PBEsol+DMFT predicts that CoSeBr [C2/m] has a largest local d moment surviving at long times in the paramagnet of 0.044 Bohr magnetons and a maximum instantaneous local moment of a d shell of 1.336 Bohr magnetons. PBEsol+DMFT predicts that CrF5 (chromium pentafluoride) [Pbcm] has a largest local d moment surviving at long times in the paramagnet of 1.002 Bohr magnetons and a maximum instantaneous local moment of a d shell of 1.678 Bohr magnetons. PBEsol+DMFT predicts that Al substituting for Ni in MnFeCoNi [I-4m2] (20% Al) has a largest local d moment surviving at long times in the paramagnet of 2.166 Bohr magnetons and a maximum instantaneous local moment of a d shell of 2.807 Bohr magnetons. PBEsol+DMFT predicts that Cu substituting for Nb in Sr2AlNbO6 [Fm-3m] (1 in 4) has a largest local d moment surviving at long times in the paramagnet of 0.000 Bohr magnetons and a maximum instantaneous local moment of a d shell of 0.943 Bohr magnetons. PBEsol+DMFT gives DyNi2P2 [I4/mmm] a largest local d moment surviving at long times in the paramagnet of 0.020 Bohr magnetons and a maximum instantaneous local moment of a d shell of 0.964 Bohr magnetons. PBEsol+DMFT predicts that a (001) slab of ferberite (iron tungstate) (4.9 Å film) has a largest local d moment surviving at long times in the paramagnet of 3.821 Bohr magnetons and a maximum instantaneous local moment of a d shell of 3.849 Bohr magnetons. PBEsol+DMFT gives silver substituting for nickel (site 1 of 4) in FeNi7 [P-6m2] (14.3% Ag) a largest local d moment surviving at long times in the paramagnet of 2.166 Bohr magnetons and a maximum instantaneous local moment of a d shell of 2.544 Bohr magnetons. PBEsol+DMFT gives Heusler TmPd2Sn(110) surface (4.7 Å film) a largest local d moment surviving at long times in the paramagnet of 0.005 Bohr magnetons, a maximum instantaneous local moment of a d shell of 0.705 Bohr magnetons and an effective mass enhancement of 1.010.